transition-state theory on r2SCAN+rVV10 run on bare Cu(111), reaction Ru(EtCp)2 → C14H17Ru* + H* (by C-H scission; Ru(EtCp)2 = bis(ethylcyclopentadienyl)ruthenium) at a full inhibitor layer of 1,3-diisopropylimidazol-2-ylidene (bound by IiPr → IiPr*; 1.3 per nm²), 1.48 nm² cell, gas at 10 Pa (remark: not checked against measurements; assumes that the H is carried off; with estimated vibrations) finished: log10(r_net / s⁻¹) per site at 150 °C, competing reactions neglected = -15.1, log10(r_net / s⁻¹) per site at 250 °C, competing reactions neglected = -12.3, log10(r_net / s⁻¹) per site at 350 °C, competing reactions neglected = -10.4
transition-state theory on optB88-vdW//r2SCAN+rVV10 run on amorphous HfO2 with 6.7 OH/nm², reaction O-H* + Mo(PhEt)2 → O-Mo(PhEt)(PhEt·H)* (Mo(PhEt)2 = bis(ethylbenzene)molybdenum), 1.19 nm² supercell, gas pressure 10 Pa (remark: r2SCAN+rVV10 missed its lab check on sticking probabilities; a lower path may exist; crowded by its periodic images; one patch of a glass that a learned potential made; the product can fall back, so it assumes a further step that takes 1 s) finished: log10(r_net / s⁻¹) per site at 150 °C, competing reactions neglected = -5.8, log10(r_net / s⁻¹) per site at 250 °C, competing reactions neglected = -5.4, log10(r_net / s⁻¹) per site at 350 °C, competing reactions neglected = -6.9, log10(r_net / s⁻¹) per site at 450 °C, competing reactions neglected = -8.1
transition-state theory on HSE06-D3(BJ)//r2SCAN+rVV10 run on a-SiO2 at 4.1 OH nm⁻² with surface-bound O-MoH(C5H5)2* from the Cp2MoH2 + O-H* step with H2 elimination, reaction MoH(C5H5)2* + H2 → MoH2(C5H5)2* + H* (with that H on an atom that held the fragment, and then MoC10H12 leaves to the gas), 1.45 nm² supercell, gas pressure 10 Pa (remark: not checked against measurements; an approximate top, which may be no true saddle; an upper limit; one patch of a glass that a learned potential made; the precursor's own reaction is doubtful; the slab has a lower form) finished: log10(r_net / s⁻¹) per site at 150 °C, competing reactions neglected = -10.0, log10(r_net / s⁻¹) per site at 250 °C, competing reactions neglected = -7.4, log10(r_net / s⁻¹) per site at 350 °C, competing reactions neglected = -5.7, log10(r_net / s⁻¹) per site at 450 °C, competing reactions neglected = -4.4
transition-state theory on r2SCAN+rVV10 run on clean TiN (100) facet, reaction Mo(CO)6 → Mo(CO)5* + CO* at a full inhibitor layer of (dimethylamino)dimethyl(octyl)silane (bound by SiMe2(nOct)(NMe2) → SiC12H28N* + ½ H2; 1.1 per nm²), 1.78 nm² supercell, gas pressure 10 Pa (remark: not checked against measurements; from a constrained structure, not a true saddle; its electronic state is in doubt; the product can fall back, so it assumes a further step that takes 1 s; with estimated vibrations) finished: log10(r_net / s⁻¹) per site at 150 °C, competing reactions neglected = -2.5, log10(r_net / s⁻¹) per site at 250 °C, competing reactions neglected = -4.9, log10(r_net / s⁻¹) per site at 350 °C, competing reactions neglected = -6.6
transition-state theory on r2SCAN+rVV10 run on pristine Ru(0001), reaction [C4H9S]* + SiH2(NEt2)2 → NEt2* + [C4H9S]SiH2(NEt2) (SiH2(NEt2)2 = bis(diethylamino)silane) at a full inhibitor layer of butanethiol (bound by BuSH → C4H9S* + ½ H2; 5.7 per nm²), less one molecule per cell,, 1.57 nm² supercell, gas pressure 10 Pa (remark: not checked against measurements; from a constrained structure, not a true saddle; the final products' energy is unknown; with estimated vibrations) finished: log10(r_net / s⁻¹) per site at 150 °C, competing reactions neglected = -31.0, log10(r_net / s⁻¹) per site at 250 °C, competing reactions neglected = -25.7, log10(r_net / s⁻¹) per site at 350 °C, competing reactions neglected = -22.1
transition-state theory on r2SCAN+rVV10 run on pristine W(110), reaction [C7H5O2]* + MoCl5 → Cl* + [C7H5O2]MoCl4* at a full inhibitor layer of benzoic acid (bound by PhCOOH → C7H5O2* + ½ H2; 2.0 per nm²), 1.48 nm² supercell, gas pressure 10 Pa (remark: not checked against measurements; from a constrained structure, not a true saddle; the product can fall back, so it assumes a further step that takes 1 s; with estimated vibrations) finished: log10(r_net / s⁻¹) per site at 250 °C, competing reactions neglected = -0.8, log10(r_net / s⁻¹) per site at 400 °C, competing reactions neglected = -1.1, log10(r_net / s⁻¹) per site at 550 °C, competing reactions neglected = -3.3